Computed values

When the etch step (*O)3SiF + CHF3(g) → (*O)2SiF2 + *OCHF2 (CHF3 breaking the Si-O back bond) on amorphous SiO2 with a surface OH concentration of 4.1 × 10¹⁴ cm⁻² (central Si with r(Si–F) = 1.58 Å and r(Si–O) = 1.60, 1.61, 1.63 Å before reaction, scissile bond 1.63 Å, A_cell = 1.45 nm²) is calculated with r2SCAN+rVV10 (remark: one patch of a glass that a learned potential made; one site of one small amorphous model; the reference surface relaxed to a lower form; the saddle may be that of another motion; the surface is metastable, as it has a lower form; charges from the smooth valence density), the total Bader charge of the atoms that came from the gas (at the transition state) is 0.01 e.